Calculated properties

Calculations on a surface O atom (bonded to H and Si, and to Al of the adsorbate; level with the adsorbate-free surface's top heavy atom) beside the adsorbed product of the step O-AlEt2* → O-Al(CH2CH2)* + C2H6 (earlier: AlEt3 monomer binds at O-H and loses Et as C2H6) on (101)-oriented α-cristobalite SiO2 with a single-silanol surface concentration of 4.9 × 10¹⁴ cm⁻² (adsorbed at an areal density of 0.61/nm²) with HSE06 ΔSCF on r2SCAN+rVV10 geometries (remark: its lab check passed, but had no case like this; the product may have lower forms) yield a core-level O 1s binding energy (from the vacuum level of the adsorbate-free surface, calibrated to one measured line) of 540.31 eV and a core-level O 1s binding-energy shift (relative to the substrate's own line) of 2.36 eV.

With PBEsol ΔSCF on r2SCAN+rVV10 geometries, we obtain for an O atom (bonded to N) of intact adsorbed Co(CO)3(NO) on Ru(0001)-p(2×2)-O (θ = 1/4, hcp sites) (adsorbed at an areal density of 0.99/nm²) (remark: its lab check passed, but had no case like this) a core-level O 1s binding energy (from the Fermi level, calibrated to one measured line) of 532.72 eV.

Calculations on an O atom (bonded to C, and to Al of the surface) of intact adsorbed W(CO)6 on F-terminated amorphous Al2O3 (7.2 F nm⁻²) (adsorbed at an areal density of 0.90/nm²) with PBEsol ΔSCF on r2SCAN+rVV10 geometries (remark: its lab check passed, but had no case like this; one small patch, and a learned potential made the glass; the surface is metastable, as it has a lower form) yield a core-level O 1s binding energy (from the vacuum level of the adsorbate-free surface, calibrated to one measured line) of 540.32 eV and a core-level O 1s binding-energy shift (relative to the substrate's own line) of 2.58 eV.

Calculations on a surface O atom (bonded to H and Hf, and to Si of the adsorbate; 0.1 Å below the adsorbate-free surface's top heavy atom; one of 2 alike) beside intact adsorbed SiI4 on a-HfO2 (6.7 OH/nm²) (adsorbed at an areal density of 0.84/nm²) with r2SCAN ΔSCF on r2SCAN+rVV10 geometries (remark: its lab check passed, but had no case like this; one small patch, and a learned potential made the glass; at best metastable, as a reacted form is lower) yield a core-level O 1s binding energy (from the vacuum level of the adsorbate-free surface, calibrated to one measured line) of 536.91 eV, a core-level O 1s binding-energy shift (relative to the substrate's own line) of 2.56 eV, an initial-state part of the O 1s shift (relative to the substrate's own line) of 1.59 eV and a final-state (screening) part of the O 1s shift (relative to the substrate's own line) of 0.97 eV.

With PBEsol ΔSCF on r2SCAN+rVV10 geometries, we obtain for a surface O atom (bonded to H and 2 Zr; donating an H bond to S; 0.1 Å above the adsorbate-free surface's top heavy atom) beside reacted MeSH (split into CH3S (on Zr) and H (on O)) on bare (-111) surface of monoclinic ZrO2 (adsorbed at an areal density of 0.75/nm²) (remark: its lab check passed, but had no case like this; other products may be lower) a core-level O 1s binding energy (from the vacuum level of the adsorbate-free surface, calibrated to one measured line) of 536.53 eV and a core-level O 1s binding-energy shift (relative to the substrate's own line) of 1.19 eV.

With HSE06 ΔSCF on r2SCAN+rVV10 geometries, we obtain for an O atom (in CHO2; bonded to C, and to In of the surface; one of 2 alike) of reacted HCOOH (split into CHO2 (on In) and H (on O)) on fluorinated (111) face of bixbyite-structured In2O3 carrying 3.4 bridging fluorine atoms per square nanometer (adsorbed at an areal density of 0.56/nm²) (remark: its lab check passed, but had no case like this; other products may be lower) a core-level O 1s binding energy (from the vacuum level of the adsorbate-free surface, calibrated to one measured line) of 537.60 eV and a core-level O 1s binding-energy shift (relative to the substrate's own line) of 2.23 eV.

With r2SCAN ΔSCF, we obtain for an O atom (bonded to 3 Al at 1.80 to 1.82 Å; 5.2 Å from the defect's centre; 3.8 Å into the amorphous Al2O3 from the electrode's outer plane) at an O vacancy (2.0 Å into the amorphous Al2O3 from the electrode's outer plane) in a stack of amorphous Al2O3 capacitor with TaN(001) electrodes and 4.8 excess O atoms per nm² (remark: atoms' shifts narrowly missed their lab check; one small model of the interface; the stack has a lower, rebuilt form; includes a wider rearrangement of the stack; the oxide's binding energies are probably too high) a core-level O 1s binding energy (from the Fermi level, calibrated to one measured line) of 532.42 eV.

With RPBE ΔSCF on r2SCAN+rVV10 geometries, we obtain for a surface O atom (bonded to 3 Mo, and to Ti of the adsorbate; 0.1 Å above the adsorbate-free surface's top heavy atom; one of 2 alike) beside reacted Ti(OiPr)4 (split into C9H21O3Ti (on Mo and O) and C3H7O (on Mo)) on Mo(110), with half a layer of O in threefold hollows (2×1) (coverage 0.55 per nm²) (remark: its lab check passed, but had no case like this; other products may be lower) a core-level O 1s binding energy (from the Fermi level, calibrated to one measured line) of 530.59 eV.